| formula | space group | system | method | remark | result |
|---|---|---|---|---|---|
| a-La2O3 on a-HfO2 | - | O atom (bonded to 4 La at 2.25 to 3.15 Å; 6.3 Å from the defect's centre; 4.9 Å into the amorphous La2O3 from the other interface) at an O vacancy (charge +2; 3.5 Å into the amorphous La2O3 from the interface) in a stack | DFT-HSE06 | one small model of the interface; includes a wider rearrangement of the stack | q_IAO(O) in the ground state -0.69 e |
| ZB indium(III) phosphide | - | In self-interstitial, net spin moment: 1 μB for charge +2, 0 μB for charge +1 | DD-r2SCAN | such values missed their lab check | vertical emission energy for radiative capture of an electron by the defect in charge state +2 0.42 eV; Franck-Condon photoionization energy for electron release from charge +1 0.79 eV; vertical emission energy for radiative hole capture at charge state +1 0.69 eV; vertical photoionization energy for hole emission from charge state +2 1.06 eV |
| Si2N2O on (001)-oriented Si | - | O vacancy (charge 0; 0.1 Å into the Si from the interface; nearest its centre are Si at 1.4 Å, Si at 1.4 Å and O at 2.6 Å) in a stack | PBEsol on HSE06 geometries | atoms' shifts narrowly missed their lab check; one small model of the interface | change in initial-state Si 2p binding energy caused by the defect at one atom 3.5 Å from its centre -0.01 eV; change in initial-state Si 2p binding energy caused by the defect at one atom 3.8 Å from its centre -0.01 eV; change in initial-state O 1s binding energy caused by the defect at one atom 3.9 Å from its centre -0.02 eV; change in initial-state Si 2p binding energy caused by the defect at one atom 3.9 Å from its centre -0.01 eV; initial-state contribution to the defect-induced Si 2p binding-energy shift ΔE_B, averaged over 2 atoms at a distance of 4.0 Å from the defect center -0.07 eV; change in initial-state N 1s binding energy caused by the defect at one atom 4.1 Å from its centre -0.01 eV |
| HfSSe/HfSe2 heterobilayer (top/bottom) in AbC/CaB stacking, upper layer Se-Hf-S bottom to top | - | stacking listed bottom to top, anions in uppercase, layers strained to a common in-plane lattice constant | HSE06-D3(BJ) on r2SCAN+rVV10 geometries | not checked against measurements | ΔV (top vacuum − bottom vacuum) 67.5 mV |
| GaSb (F-43m) with Si replacing 1.56% of the Sb atoms (2.7×10²⁰ cm⁻³) | - | periodic dopant array, charge state q = 0, cell fixed to the undoped r2SCAN+rVV10 lattice, no SOC | TASK on r2SCAN geometries | not checked against measurements | CBM-referenced L-valley energy of the dopant-free host 0.217 eV; doping-induced shift of the L valley relative to the conduction band edge -0.005 eV; energy separation of the Δ valley at 0.81 ΓX from the conduction band edge in the undoped material 0.670 eV; energy shift upon doping of the conduction valley at 0.81 of the Γ–X distance, measured from the band edge -0.006 eV |
| cubic dysprosia | - | Rh replacing Dy, substitutional site 8a, coordination number 6 with O ligands, mean bond length at the site 2.28 Å | DFT-HSE06 | less sure for a partly filled d or f shell; the host's gap may be too narrow | charge-state transition level (2+/+) referenced to the VBM 0.90 eV; charge-state transition level (2+/+) under the CBM 4.57 eV; charge-state transition level (+/0) referenced to the VBM 1.78 eV; donor ionization energy (+/0) 3.68 eV; acceptor ionization energy (0/-) 3.88 eV; charge-state transition level (0/-) under the CBM 1.58 eV |
| hydrogenated amorphous silicon, with 10% H (modelled as H12Si108) | - | reaction Si-H + HBr → Si-Br + H2 of one molecule with one Si-H bond, at one 1.5 Å bond picked as typical, with the attacked Si bonded to H at 1.50, Si at 2.33, Si at 2.35 and Si at 2.48 Å, and the leaving H to 1 Si | r2SCAN on r2SCAN+rVV10 geometries | barely checked against measurements; a learned potential made the glass; some cells of the glass have a lower form; probably about 0.2 eV too low, to judge by coupled cluster on molecules | saddle-point energy (isolated molecule + pristine glass taken as zero) 1.52 eV |
| HI on the Al-terminated (110) surface of Al3Ta precovered with 6.5 I/nm² | - | in-plane cell area 1.4 nm² | optB88-vdW//rev-vdW-DF2 | the same calculation in rev-vdW-DF2 missed its lab check on clean surfaces; the layer has a lower arrangement that the search missed | E_ads (negative if bound) -0.33 eV |
| alpha-aluminum oxide | - | Y replacing Al next to Y replacing Al, charge +1, spin 1/2, about C1 symmetry, nucleus: O with 4 Al at 1.86 to 1.99 Å, 2.57 Å from the atom with the most spin | DFT-HSE06 | - | l = 1 component of the spin population in the atom's PAW sphere 0.041 electrons |
| diamond-cubic Ge | Fd-3m | Bi on Ge's site next to S on Ge's site, at the measured lattice, charge -1, atom: Bi with 4 Ge at 2.71 to 3.17 Å and 1 S at 3.19 Å, part of the defect | DFT-r2SCAN | - | QTAIM atomic charge of Bi in the ground state 0.29 e |
| gaseous Sn(OAc) | - | name: (acetato)tin | binary-encounter-Bethe (BEB) theory on G0W0 levels//ωB97X-D3(BJ) | not checked against measurements | incident electron energy at maximum ionization cross section 72 eV |
| m-hafnia | - | N replacing O next to Ta replacing Hf, 4-fold Hf-coordinated O site, mean distance 2.20 Å, total magnetic moment 1 μB for q = +1 and 0 μB for q = 0, metastable configuration for q = +1 | DD-r2SCAN | one charge is never the lowest (negative U) | charge-state transition level (+/0) referenced to the VBM 1.73 eV; donor ionization energy (+/0) 4.85 eV |
| monoclinic ZrO2 | P21/c | Ni on Zr's site, charge 0, spin 1, about C1 symmetry, nucleus: Ni with 6 O at 1.86 to 2.18 Å, part of the defect and with the most spin | r2SCAN on HSE06 geometries | not checked against measurements; a lower, rearranged state exists | nickel-61 quadrupolar coupling constant C_Q -25.1 MHz |
| single In adatom on Si(100)-(2×1), with one OH and one H on each dimer, and every OH on the same side of the row | - | - | rev-vdW-DF2 | the same calculation in r2SCAN+rVV10 missed its lab check on barriers | hopping barrier along the easiest diffusion direction 0.576 eV; adatom migration barrier for hopping in the second most favourable direction 0.583 eV |
| Ni at the Σ3 (112)[1-10] symmetric tilt grain boundary in fcc Rh | - | substituting for Rh, 1.41 solute atoms per nm² | LDA + Landauer transport | the same calculation in r2SCAN missed its lab check on pure metals' clean boundaries; what a magnetic solute adds depends strongly on the functional; the functionals differ on the solute's moment; may not be converged; its magnetic state is unsure | spin-up specific resistance 0.785 fΩ m²; spin-down specific resistance 0.785 fΩ m² |
| gas-phase protolysis Ni(Me-amd)2 + HI → Ni(Me-amd)I + HMe-amd | - | HMe-amd: N,N'-dimethylacetamidine, Me-amd: N,N'-dimethylacetamidinate | ωB97X-D3(BJ) | - | r(Ni–N) of the reacting bond in the first reactant 1.92 angstrom; BO_Mayer(Ni–N) of the reacting bond in reactant 1 1.21; Hirshfeld charge of Ni in the first reactant 0.18 e; internuclear distance of the reacting H–I bond in the second reactant 1.61 angstrom; Mayer bond order (MBO) of the reactive H–I bond in the second reactant 0.99 |
| Sn-doped antipolar orthorhombic Pbca Hf0.5Zr0.5O2 with 6.25% of the cation sites occupied by Sn | - | epitaxially strained to the (001) plane of the polar phase at +2% biaxial strain, in its own lowest-energy orientation, single Hf15Zr15Sn2O64 SQS | HSE06 on r2SCAN+rVV10 geometries | not checked against measurements | highest occupied energy level vs. that of the ferroelectric Pca2_1 film, aligned on the anions -0.11 eV; ΔE_CBM vs polar Pca21 film (anion alignment) -0.18 eV |
| wurtzite AlN | P63mc | O on N's site next to Si on Al's site, charge +1, spin 1/2, about Cs symmetry, nucleus: Al with 4 N at 1.87 to 1.90 Å, 6.38 Å from the atom with the most spin, mean of 2 alike | PBEsol on HSE06 geometries | this charge is never the stable one | ²⁷Al C_Q 2.04 MHz; Voronoi spin population of the atom 0.002 electrons |
| amorphous Ga-Zn oxide (Ga:Zn = 2:1) | - | Ga atom (bonded to 5 O; to 4 O without the defect; 3.55 Å from the defect) at an O vacancy holding two H (charge 0; as two H on metals; the missing O was bonded to 2 Ga and 1 Zn; nearest metals Ga at 2.0 Å, Zn at 2.0 Å, Ga at 2.3 Å, Ga at 3.2 Å and Ga at 3.2 Å) | HSE06 on r2SCAN geometries | such values missed their lab check; a learned potential made the glass | ⁷¹Ga quadrupole coupling C_Q (eQV_zz/h) -20.5 MHz |
| Pt (platinum) | Fm-3m | close-packed step with a triangular microfacet (type B) between (111) terraces, stepped (221) face without reconstruction, monolayer steps, 8.0 Å terrace width, mean of the 9-coordinate Pt atoms counting bonds up to 3.32 Å | DFT-PBEsol | - | displacement Δz from the ideal bulk site along the outward normal of the vicinal surface 0.01 angstrom; average bond length change relative to bulk -1.0 %; centre of gravity of the occupied d states referenced to the Fermi energy -2.88 eV |
| dangling bond of Si3≡Si• type near the Si(001)/HfO2 interface | - | 0.6 Å into the Si from interface 1, the upper (001) face of Si against HfO2, total charge 0, reaction: Si-H + H′2 → Si-H′ + HH′ | r2SCAN+rVV10 | one path at one site in one model; an end point may not be fully relaxed; more than one step, with one saddle converged; the same calculation in HSE06 missed its lab check | energy barrier from the initial state to the transition state 2.17 eV; activation energy of the reverse reaction 2.06 eV |
| gaseous GeMe3(OAc) | - | name: (acetato)trimethylgermane | G0W0@ωB97X-D3(BJ)//ωB97X-D3(BJ) | - | vertical ionization energy from occupied level 1 (counted from the HOMO, degenerate levels as one) 10.2 eV; vertical ionization energy from occupied level 2 (counted from the HOMO, degenerate levels as one) 10.6 eV; vertical ionization energy from occupied level 3 (counted from the HOMO, degenerate levels as one) 10.8 eV; vertical ionization energy from occupied level 4 (counted from the HOMO, degenerate levels as one) 11.5 eV; vertical ionization energy from occupied level 5 (counted from the HOMO, degenerate levels as one) 11.8 eV; vertical ionization energy from occupied level 6 (counted from the HOMO, degenerate levels as one) 13.5 eV |
| amorphous indium gallium oxide with an atomic In:Ga ratio of 2:1 | - | O atom (bonded to 2 In and 2 Ga; 2.66 Å from the defect) at an O vacancy holding one H (charge +1; as H on metal; the missing O was bonded to 2 In and 1 Ga; nearest metals Ga at 1.9 Å, In at 2.3 Å, In at 2.6 Å, In at 3.2 Å and In at 3.4 Å) | DFT-r2SCAN | not checked against measurements; a learned potential made the glass; without the cell's charged background, about 0.2 eV higher per unit of positive charge; with the core hole its sign may differ | O 1s XPS binding energy shift (initial-state approximation) referenced to the mean of all O sites in the defect-free film 0.71 eV; initial-state contribution to the O 1s binding energy shift, referenced to the same atom with no defect present 0.19 eV |
| gaseous TaF3(NH2) | - | name: amidotrifluorotantalum | binary-encounter-Bethe (BEB) theory on G0W0 levels//ωB97X-D3(BJ) | not checked against measurements | rate coefficient for ionization by electron impact (Maxwell–Boltzmann distribution, k_BT_e = 2 eV) 2.8e-16 m³/s; rate coefficient for ionization by electron impact (Maxwell–Boltzmann distribution, k_BT_e = 3 eV) 1.8e-15 m³/s; rate coefficient for ionization by electron impact (Maxwell–Boltzmann distribution, k_BT_e = 5 eV) 1.1e-14 m³/s; rate coefficient for ionization by electron impact (Maxwell–Boltzmann distribution, k_BT_e = 10 eV) 6.2e-14 m³/s |